DFT results

TiCoAl [Cmcm], (001) surface, 4.0 Å film / r2SCAN / D(E) averaged from about 0.2 eV below to about 0.2 eV above EF: 1.112 states/eV per atom
In₅GaSe₃S₃ [Cm], freestanding sheet, 1L / r2SCAN+D3(BJ) / E_vac − E_VBM: 6.32 eV
FrAg3S2 [P-3m1], neutral Ag interstitial, 36-atom cell, from the pure elements / r2SCAN+D4 (remark: doubtful: it includes the strain energy of another functional's geometry) / formation enthalpy: 1.30 eV
6R-TaSe₂, gold replacing tantalum (site 1 of 2), 1 in every 8 substituted / HSE06+D3(BJ) / D(E) averaged from about 0.4 eV below to about 0.4 eV above EF: 0.412 states/eV per atom